r2SCAN predicts that an La atom dissolved interstitially in amorphous SiO2 (for q = 0, averaged over cells with only the lowest-energy site of each counted) (remark: a learned potential made the glass) has a Bader charge of La of 2.12 e and a net spin moment of 1 μB.

r²SCAN+rVV10 gives a shorted capacitor of tetragonal (P4mm) PbTiO3 (001) between Ag(001) electrodes (17 cation planes thick, ending in TiO2, fcc Ag strained to fit the film, abrupt single-domain model, at the interface that the polarization points away from) (remark: not checked against measurements; the electrode is strained by up to 5.0%) an areal number density of film O to electrode Ag contacts of 13.3 per nm², a shortest O(film)–Ag(electrode) distance of 2.28 Å, an interatomic distance averaged over O(film)···Ag(electrode) contacts of 2.28 Å, an areal number density of film Ti to electrode Ag contacts of 26.6 per nm², a shortest Ti(film)–Ag(electrode) distance of 3.22 Å and an interatomic distance averaged over Ti(film)···Ag(electrode) contacts of 3.22 Å.

PBEsol predicts that Cl-for-Si substitution at the β-Si3N4(0001)/Si-terminated CoSi2(111) CSL interface (one impurity atom per 0.49 nm², near-coincidence match of 4:1 surface cells, in-plane rotation 0°, misfit accommodated by straining Si3N4 -1.2% and -1.2%) (remark: the same calculation in r2SCAN missed its lab check; an idealized interface, with no sites tried inside the Si3N4; the fracture surfaces are metastable) has a Rice-Wang change in work of separation per solute atom, solute on the CoSi2 fracture surface (negative if embrittling) of -2.61 eV.

harmonic transition-state theory on RPBE//rev-vdW-DF2 gives the RuCl2(CO)3 + B → RuCl(CO)3 + BCl reaction with all species adsorbed on Ru(0001) a log10 of the forward reaction rate per site in s⁻¹ at unit coverages and 200 °C of 3.3, a log10 of the forward reaction rate per site in s⁻¹ at unit coverages and 300 °C of 4.8, a log10 of the forward reaction rate per site in s⁻¹ at unit coverages and 400 °C of 5.8 and a base-10 logarithm of the per-site reverse rate constant in s⁻¹ at 300 °C and unit coverages of 0.0.

RPBE//rev-vdW-DF2 gives the reaction cyclo[C(CH2CH3)CH2CH2CHCH]* → EtCpH* + H* on Co/Si-terminated CoSi2(110) (EtCpH: 1-ethylcyclopentadiene) an activation energy (E_a) relative to the adsorbed reactant state of 0.78 eV.

rev-vdW-DF2 predicts that AlH2(acac) on Ir(111) (acac: acetylacetonate) (remark: this method missed its lab check; a bond is so stretched that an adsorbate may be little more than its pieces) has an adsorbate binding energy (negative = attractive) of -3.81 eV and an E_form using solid Al and CH4, H2O and H2 gases as references of 0.43 eV.

HISS gives substitutional F at the O site in amorphous Ga2O3 (on a threefold-coordinated O site with Ga neighbors at 1.83, 1.91 and 1.92 Å in the pristine host) (remark: a learned potential made the glass; not checked against measurements; one site in one model) a ΔE_rxn of O vacancy filling (½F2 reference, charge 0 → +1, E_F = E_C, negative when favored) of -3.22 eV and a ΔE_rxn of O vacancy filling (½F2 reference, charge +2 → +1, E_F = E_C, negative when favored) of -5.50 eV.

r2SCAN predicts that Cl on F's site in α-AlF3 (space group R-3c) has an unpaired electron number in the q = +2 state of 0.0, an unpaired electron number in the q = +1 state of 1, an unpaired electron number in the q = 0 state of 0.0 and a local magnetic moment on the Cl atom in charge state +1, within its PAW sphere of 0.63 μB.

DLPNO-CCSD(T)/CBS//B3LYP-D4 plus ωB97M-V/SMD solvation predicts that the aqueous reaction HF + Ti(OH)3(OTiF(OH)2) → TiF2(OH)2 + Ti(OH)4 (undissociated molecules at 1 mol/L in pure water, no explicit solvent) (remark: checked against only a few measurements; the continuum hydrates HF too weakly) has a reaction Gibbs energy Δ_rG at 25 °C of -23.3 kJ/mol.

PBEsol gives a nearest-neighbor N_Ge–H_i pair in alpha-Ge (at the measured lattice, charge 0, C3v symmetry, local vibrational mode: the 2nd highest of 4, a bend or wag of H across its bond to N, 2-fold degenerate) a harmonic mode frequency ω (64-site supercell, Brillouin zone sampled at one point) of 998 cm^-1.

r2SCAN predicts that an In atom (bonded to 6 O; 2.60 Å from the defect) at an O vacancy holding two H (charge +2; as one H on metal and a hydroxyl; the missing O was bonded to 2 Ga and 2 Zn; nearest metals Ga at 1.8 Å, Ga at 1.9 Å, Zn at 2.6 Å, Zn at 3.4 Å and Zn at 3.6 Å) in a-InGaZnO4 (low density, 5.24 g/cc) (remark: such values missed their lab check, which had only other elements; a learned potential made the glass; includes a lasting rearrangement of the glass) has a ¹¹⁵In quadrupolar coupling constant C_Q of -172 MHz and an EFG asymmetry parameter η of 0.41.

r²SCAN+rVV10 predicts that sphalerite-structure Al0.67Sc0.33N:Ga (50 at.% of cations) (fully relaxed, single Ga24Sc16Al8N48 SQS) has a mean net Bader charge of Ga of 1.61 e, a mean net Bader charge of Sc of 1.87 e, a mean net Bader charge of Al of 2.48 e and a mean net Bader charge of N of -1.85 e.